Within HSE06 at r2SCAN's lattice, a zirconium dopant on an yttrium site next to a hydrogen interstitial defect in C-type yttrium oxide (q = 0, point group C1) is found to have an interatomic distance d_H–Y from the defect H, averaged over 4 adjacent Y atoms of 2.316 Å.